compound  symmetry  theory  remark  result
NiPt3  R-3m  r2SCAN meta-GGA  the magnetic order is undecided  spontaneous magnetization 0.33 T; spin polarization ratio at the Fermi energy (absolute value) 17 %; energy of the lowest non-ferromagnetic order relative to the ferromagnetic state 1 meV per magnetic atom
Lu2Pd  I4/mmm  r2SCAN meta-GGA  -  spontaneous magnetization 0.00 T; spin polarization ratio at the Fermi energy (absolute value) 0.00 %